We ran DFT-HSE06 on the C-C pair (C_N–C_N) in BN (F4̄3m, #216) (global-minimum configuration found for each charge state) (remark: a charge isn't stable at this strain; not checked against measurements) and found that its Ev-referenced +1/0 charge-state transition energy at -2% biaxial strain in the (001) plane, most favourable orientation is -0.307 eV, its Ev-referenced +1/0 charge-state transition energy at +2% biaxial strain in the (001) plane, most favourable orientation is -0.093 eV and its (+1/0) charge transition level above the VBM at -1% strain under uniaxial stress along [110], most favorable defect orientation is -0.098 eV.